Simulation summary

- single Ag atom adsorbed on Mo(110) at a biaxial strain of −1.5%: PBEsol (remark: the same calculation in r2SCAN+rVV10 missed its lab check on metal adatoms) E_ads (vs. isolated atom, negative = bound) -3.044 eV
- lone Pt ad-atom on Al(100): PBEsol (remark: the same calculation in r2SCAN+rVV10 missed its lab check on metal adatoms; the adatom is partly embedded, or the surface buckles under it) E_ads (vs. isolated atom, negative = bound) -8.254 eV
- a single Co adatom on Ta(110) with Mo in a quarter of its top layer: r²SCAN+rVV10 (remark: this method missed its lab check on metal adatoms; functionals disagree on its spin; the added element's arrangement is assumed) E_ads (vs. isolated atom, negative = bound) -4.570 eV
- single Mo adatom on a coherently strained Cu bilayer on a substrate of Pt(111): r²SCAN+rVV10 (remark: this method missed its lab check on metal adatoms; the adatom is metastable, as it's lower once it enters or rearranges the surface; it's partly embedded in the top layer; the program warned about an electronic state; functionals disagree on its spin; the slab's magnetism may be an artefact; the added element's arrangement is assumed) E_ads (vs. isolated atom, negative = bound) -2.923 eV
- lone Cr ad-atom on W(110): r²SCAN+rVV10 (remark: this method missed its lab check on metal adatoms; functionals disagree on its spin) E_ads (vs. isolated atom, negative = bound) -3.328 eV
- isolated Al_ad on Cu(100) (biaxial tension, ε = 3%): r²SCAN+rVV10 (remark: this method missed its lab check on metal adatoms) E_ads (vs. isolated atom, negative = bound) -3.819 eV
- lone Mg ad-atom on Ag(111): PBEsol (remark: the same calculation in r2SCAN+rVV10 missed its lab check on metal adatoms) E_ads (vs. isolated atom, negative = bound) -1.622 eV